Simulation summary

gas-phase dissociative ionization e⁻ + NbF4(OiPr) → NbF3(OiPr) + F⁺ + 2 e⁻ by r2SCAN-D4//ωB97X-D3(BJ) (remark: not checked against measurements) -> reaction threshold energy from thermochemistry at 0 K 23.11 eV
In-Ga-Zn oxide (amorphous, 1:1:2 metal atomic ratio), metal with a share of the trapped electrons at an O vacancy (charge 0) by r2SCAN ΔSCF (remark: not checked against measurements; a learned potential made the glass; some sites may ionize in a larger cell; some sites include a lasting rearrangement of the glass) -> average Zn 2p binding energy shift for 10 sites occupied by Zn, with respect to the Zn average in the defect-free film -0.13 eV, minimum Zn 2p core-level binding-energy shift over 10 Zn sites (relative to the Zn mean in the defect-free film) -0.53 eV, highest Zn 2p core-level shift among 10 Zn sites, relative to the mean Zn 2p binding energy of the defect-free film 0.28 eV, 1σ width of the Zn 2p core-level shift (CLS) distribution for the 10 sites where that species is Zn 0.27 eV